Computed values

| crystal | symmetry | case | functional | result |
|---|---|---|---|---|
| Al₆TiW | P4/mmm | - | DFT (PBE) | DOS near EF (about ±0.2 eV) 0.351 states/eV per atom; Hill shear modulus 91.95 GPa; Young's modulus E in the Hill approximation 221.2 GPa; elastic modulus C11 207.7 GPa; elastic modulus C12 114.4 GPa; elastic modulus C13 52.64 GPa |
| gold(II) fluoride (AuF₂) | - | 2D sheet | rSCAN | DOS near EF (about ±0.4 eV) 0.456 states/eV per atom |